{"formula": "MoPtSe4", "sg": "P-6m2, no. 187", "xc": "LDA (VWN)", "density of states within about 0.2 eV of the Fermi energy [states/eV per atom]": 0.527}
{"formula": "B2 MgAg", "xc": "LDA (VWN)", "density of states within about 0.2 eV of the Fermi energy [states/eV per atom]": 0.279, "mean Fermi velocity ⟨vF⟩ [10⁵ m/s]": 12.75}